DFT results

At the PET-OMAD-S (machine-learned potential) level, Sc3In2BN6 [P3m1] shows a frequency of the lowest Γ-point optical mode (negative values denote imaginary frequencies) of -552.6 cm^-1.